First-principles data

r²SCAN with HSE06 band edges gives Cr on Mg's site in MgZn7Se8 (space group F-43m) a number of unpaired electrons per defect of charge +2 of 2, a number of unpaired electrons per defect of charge +1 of 3, a number of unpaired electrons per defect of charge 0 of 4 and a number of unpaired electrons per defect of charge -1 of 5. r²SCAN+rVV10 with HSE06 band edges gives Ta on Zr's site in 1T-ZrS2 (space group P-3m1) (remark: further charges may be stable) a number of unpaired electrons per defect of charge +1 of 0.00 and a number of unpaired electrons per defect of charge 0 of 1. r²SCAN+rVV10 with HSE06 band edges gives a Se-site vacancy in layered monoclinic GeSe2 (atomic position 4e: 0.17, 0.02, 0.19) (remark: further charges may be stable) a number of unpaired electrons per defect of charge +2 of 0.00, a number of unpaired electrons per defect of charge 0 of 0.00, a number of unpaired electrons per defect of charge -1 of 1 and a number of unpaired electrons per defect of charge -2 of 0.00. r²SCAN+rVV10 with HSE06 band edges gives substitutional Sn on the In site in tetragonal ordered In0.5Al0.5Sb (space group P-4m2, #115) (remark: further charges may be stable) a number of unpaired electrons per defect of charge +1 of 0.00 and a number of unpaired electrons per defect of charge 0 of 1.